At the HISS level, Si on Hf's site next to Si on Hf's site in monoclinic HfO2 (P21/c) (net spin 1 μB at charge -1 and 0 μB at charge -2) (remark: one charge is never the lowest (negative U); the host also self-traps holes; such values missed their lab check) shows a vertical photoluminescence energy for hole capture at charge -2 of 4.10 eV.